Simulation summary

Crystal & Symmetry & Case & Theory & Remark & Direction-averaged hole mass mh (harmonic mean) [m0] \\
\hline
LuSBr & Pmmn & - & rev-vdW-DF2 & - & 0.484 \\
SnCl₄ & P2/c & (001) plane strained biaxially by +0.8% & r2SCAN+D3(BJ) & doubtful & 1.998 \\